Simulation summary

Ru4NiCu3Al8 in Amm2; r²SCAN; lattice constant a 3.002 Å; lattice constant b 5.843 Å; lattice constant c 23.68 Å; density 6.951 g/cm³; mean distance to the nearest neighbour 2.537 Å; shortest distance from Ru to its first shell of neighbours 2.513 Å
SnV3S5Te3 in P3m1; HSE06+D3(BJ); theoretical band gap 0.00 eV
YS2 in C2/m; r²SCAN; bulk modulus 76 GPa
Ta5Nb in P-3m1, +1.5% uniaxial strain along [0001]; r²SCAN; density of states within about 0.2 eV of the Fermi level 1.268 states/eV per atom; energy relative to the unstrained cell 2.693 meV/atom; uniaxial stress, positive in tension 2.937 GPa